DFT results

Fe2IrCo (Cmmm); PBEsol (remark: doubtful); b lattice parameter 11.97 Å